DFT results

NiCp2 adsorbed on Ni/Si-terminated NiSi(111) by r²SCAN+rVV10//rev-vdW-DF2 (remark: the same calculation in rev-vdW-DF2 missed its lab check on binding energies) -> ΔG of adsorption at 200 °C and a pressure of 10 Pa, harmonic adsorbate model -0.29 eV, ΔG of adsorption at 300 °C and a pressure of 10 Pa, harmonic adsorbate model 0.01 eV, ΔG of adsorption at 400 °C and a pressure of 10 Pa, harmonic adsorbate model 0.31 eV
HCHO* on Al-terminated Al3Ta(110) by optB88-vdW//rev-vdW-DF2 (remark: the same calculation in rev-vdW-DF2 missed its lab check on binding energies) -> ΔG of adsorption at 200 °C and a pressure of 10 Pa, harmonic adsorbate model -0.33 eV, ΔG of adsorption at 300 °C and a pressure of 10 Pa, harmonic adsorbate model -0.07 eV, ΔG of adsorption at 400 °C and a pressure of 10 Pa, harmonic adsorbate model 0.19 eV
MoOBr4 adsorbed on Mo(321) by rev-vdW-DF2 (remark: this method missed its lab check on binding energies; some starts fell apart, so it may be short-lived) -> ΔG of adsorption at 200 °C and a pressure of 10 Pa, harmonic adsorbate model -5.22 eV, ΔG of adsorption at 300 °C and a pressure of 10 Pa, harmonic adsorbate model -4.95 eV, ΔG of adsorption at 400 °C and a pressure of 10 Pa, harmonic adsorbate model -4.68 eV
Ni(PF3)4 on Ni-terminated delta-Ni2Si(100) (axes b < a < c) by optB88-vdW//rev-vdW-DF2 (remark: the same calculation in rev-vdW-DF2 missed its lab check on binding energies; some starts fell apart, so it may be short-lived) -> ΔG of adsorption at 200 °C and a pressure of 10 Pa, harmonic adsorbate model 0.60 eV, ΔG of adsorption at 300 °C and a pressure of 10 Pa, harmonic adsorbate model 0.88 eV, ΔG of adsorption at 400 °C and a pressure of 10 Pa, harmonic adsorbate model 1.15 eV
HI* on Si-terminated NiSi2(111) by rev-vdW-DF2 (remark: this method missed its lab check on binding energies; some starts fell apart, so it may be short-lived) -> ΔG of adsorption at 200 °C and a pressure of 10 Pa, harmonic adsorbate model 0.76 eV, ΔG of adsorption at 300 °C and a pressure of 10 Pa, harmonic adsorbate model 0.97 eV, ΔG of adsorption at 400 °C and a pressure of 10 Pa, harmonic adsorbate model 1.18 eV
AlH3* on Al-terminated Al3Ti(110) by r²SCAN+rVV10//rev-vdW-DF2 (remark: the same calculation in rev-vdW-DF2 missed its lab check on binding energies) -> ΔG of adsorption at 200 °C and a pressure of 10 Pa, harmonic adsorbate model -0.97 eV, ΔG of adsorption at 300 °C and a pressure of 10 Pa, harmonic adsorbate model -0.72 eV, ΔG of adsorption at 400 °C and a pressure of 10 Pa, harmonic adsorbate model -0.48 eV
CH3CH2CH3 on N-terminated ε-TaN(10-11) by r²SCAN+rVV10//rev-vdW-DF2 (remark: the same calculation in rev-vdW-DF2 missed its lab check on binding energies) -> ΔG of adsorption at 200 °C and a pressure of 10 Pa, harmonic adsorbate model 0.35 eV, ΔG of adsorption at 300 °C and a pressure of 10 Pa, harmonic adsorbate model 0.59 eV, ΔG of adsorption at 400 °C and a pressure of 10 Pa, harmonic adsorbate model 0.81 eV
AlCl3 adsorbed on Al-terminated RuAl(100) by rev-vdW-DF2 (remark: this method missed its lab check on binding energies) -> ΔG of adsorption at 200 °C and a pressure of 10 Pa, harmonic adsorbate model -1.23 eV, ΔG of adsorption at 300 °C and a pressure of 10 Pa, harmonic adsorbate model -0.97 eV, ΔG of adsorption at 400 °C and a pressure of 10 Pa, harmonic adsorbate model -0.72 eV
CH2CHCCH on Cu(111) by r²SCAN+rVV10//rev-vdW-DF2 (remark: the same calculation in rev-vdW-DF2 missed its lab check on binding energies) -> ΔG of adsorption at 200 °C and a pressure of 10 Pa, harmonic adsorbate model -0.57 eV, ΔG of adsorption at 300 °C and a pressure of 10 Pa, harmonic adsorbate model -0.30 eV, ΔG of adsorption at 400 °C and a pressure of 10 Pa, harmonic adsorbate model -0.03 eV
CHCOH on Ru(0001) by r²SCAN+rVV10//rev-vdW-DF2 (remark: the same calculation in rev-vdW-DF2 missed its lab check on binding energies) -> ΔG of adsorption at 200 °C and a pressure of 10 Pa, harmonic adsorbate model -2.61 eV, ΔG of adsorption at 300 °C and a pressure of 10 Pa, harmonic adsorbate model -2.34 eV, ΔG of adsorption at 400 °C and a pressure of 10 Pa, harmonic adsorbate model -2.06 eV
RhCp(CO)2 adsorbed on Rh(111) by RPBE//rev-vdW-DF2 (remark: the same calculation in rev-vdW-DF2 missed its lab check on binding energies) -> ΔG of adsorption at 200 °C and a pressure of 10 Pa, harmonic adsorbate model -0.02 eV, ΔG of adsorption at 300 °C and a pressure of 10 Pa, harmonic adsorbate model 0.27 eV, ΔG of adsorption at 400 °C and a pressure of 10 Pa, harmonic adsorbate model 0.55 eV
Al(N(CH3)2)Br2 adspecies on (110)-oriented, aluminum-terminated gamma TiAl by rev-vdW-DF2 (remark: this method missed its lab check on binding energies) -> ΔG of adsorption at 200 °C and a pressure of 10 Pa, harmonic adsorbate model -1.06 eV, ΔG of adsorption at 300 °C and a pressure of 10 Pa, harmonic adsorbate model -0.77 eV, ΔG of adsorption at 400 °C and a pressure of 10 Pa, harmonic adsorbate model -0.49 eV